YRh4Ag in F-43m by r²SCAN → unscreened plasma energy of the conduction electrons 4.67 eV, energy of the lowest plasmon mode 9.40 eV, −ε_1/ε_2 at 633 nm 0.62, α_s (opaque sample) 29 %, luminous transmittance of a 10 nm thick film 23 %, mean imaginary part of the interband dielectric function from 800 to 2500 nm 65
Y2AlGe2 in P4/mbm by r²SCAN → unscreened plasma energy of the conduction electrons 3.23 eV, minimum unscreened plasma energy over polarizations 3.03 eV, energy of the lowest plasmon mode 15.59 eV, α_s (opaque sample) 47 %, luminous transmittance of a 10 nm thick film 17 %, hyperbolic bandwidth 0.00 eV
Ti5MnGa2 in I4/mmm by r²SCAN → unscreened plasma energy of the conduction electrons 2.93 eV, minimum unscreened plasma energy over polarizations 2.31 eV, energy of the lowest plasmon mode 16.79 eV, α_s (opaque sample) 44 %, luminous transmittance of a 10 nm thick film 20 %, hyperbolic bandwidth 0.00 eV
Zr2Si2TeS in P4mm by r²SCAN → unscreened plasma energy of the conduction electrons 2.36 eV, minimum unscreened plasma energy over polarizations 0.54 eV, energy of the lowest plasmon mode 18.67 eV, α_s (opaque sample) 54 %, luminous transmittance of a 10 nm thick film 34 %, hyperbolic bandwidth 0.00 eV
Sc3Sn in P63/mmc by r²SCAN → unscreened plasma energy of the conduction electrons 2.66 eV, minimum unscreened plasma energy over polarizations 2.60 eV, energy of the lowest plasmon mode 14.21 eV, α_s (opaque sample) 50 %, luminous transmittance of a 10 nm thick film 26 %, hyperbolic bandwidth 0.00 eV
Pd3PtBi4 in Cm by r²SCAN → unscreened plasma energy of the conduction electrons 4.93 eV, minimum unscreened plasma energy over polarizations 4.51 eV, energy of the lowest plasmon mode 11.10 eV, −ε_1/ε_2 at 633 nm 0.31, α_s (opaque sample) 33 %, luminous transmittance of a 10 nm thick film 18 %
HfMo2 in I4/mmm by r²SCAN → unscreened plasma energy of the conduction electrons 6.11 eV, minimum unscreened plasma energy over polarizations 4.14 eV, energy of the lowest plasmon mode 10.56 eV, α_s (opaque sample) 38 %, luminous transmittance of a 10 nm thick film 12 %, hyperbolic bandwidth 0.00 eV
Sr2Cu4Ga3Ge in P-4m2 by r²SCAN → unscreened plasma energy of the conduction electrons 5.01 eV, minimum unscreened plasma energy over polarizations 2.77 eV, energy of the lowest plasmon mode 12.89 eV, −ε_1/ε_2 at 633 nm 1.1, α_s (opaque sample) 30 %, luminous transmittance of a 10 nm thick film 34 %
Ca3Mg4Pt4 in Immm by r²SCAN → unscreened plasma energy of the conduction electrons 3.72 eV, minimum unscreened plasma energy over polarizations 2.96 eV, energy of the lowest plasmon mode 8.73 eV, −ε_1/ε_2 at 633 nm 0.55, α_s (opaque sample) 38 %, luminous transmittance of a 10 nm thick film 33 %
TaNb2C2 in R-3m by r²SCAN → unscreened plasma energy of the conduction electrons 5.07 eV, minimum unscreened plasma energy over polarizations 4.57 eV, energy of the lowest plasmon mode 11.57 eV, −ε_1/ε_2 at 633 nm 0.01, α_s (opaque sample) 41 %, luminous transmittance of a 10 nm thick film 23 %
InGa3Sn3 in R-3 by r²SCAN → unscreened plasma energy of the conduction electrons 5.72 eV, minimum unscreened plasma energy over polarizations 5.54 eV, energy of the lowest plasmon mode 13.14 eV, −ε_1/ε_2 at 633 nm 1.2, α_s (opaque sample) 16 %, luminous transmittance of a 10 nm thick film 10 %
Zr3Ni2In3 in P-62m by r²SCAN → unscreened plasma energy of the conduction electrons 2.89 eV, minimum unscreened plasma energy over polarizations 2.21 eV, energy of the lowest plasmon mode 14.36 eV, α_s (opaque sample) 44 %, luminous transmittance of a 10 nm thick film 20 %, hyperbolic bandwidth 0.00 eV
KMnTe2 in I-4m2 by r2SCAN+rVV10 → unscreened plasma energy of the conduction electrons 2.49 eV, minimum unscreened plasma energy over polarizations 1.80 eV, energy of the lowest plasmon mode 1.51 eV, optical transparency window width ΔE above the plasmon 0.87 eV, α_s (opaque sample) 68 %, luminous transmittance of a 10 nm thick film 91 %
CaPdZn3 in Cmcm by r²SCAN → unscreened plasma energy of the conduction electrons 4.72 eV, minimum unscreened plasma energy over polarizations 4.07 eV, energy of the lowest plasmon mode 11.38 eV, −ε_1/ε_2 at 633 nm 0.91, α_s (opaque sample) 28 %, luminous transmittance of a 10 nm thick film 33 %
Au4Ga4Sn3 in Immm by r²SCAN → unscreened plasma energy of the conduction electrons 6.53 eV, minimum unscreened plasma energy over polarizations 5.42 eV, energy of the lowest plasmon mode 13.17 eV, −ε_1/ε_2 at 633 nm 1.1, α_s (opaque sample) 20 %, luminous transmittance of a 10 nm thick film 13 %
Ca2InSi2 in P4/mbm by r²SCAN → unscreened plasma energy of the conduction electrons 3.81 eV, minimum unscreened plasma energy over polarizations 3.03 eV, energy of the lowest plasmon mode 13.05 eV, α_s (opaque sample) 48 %, luminous transmittance of a 10 nm thick film 25 %, hyperbolic bandwidth 0.00 eV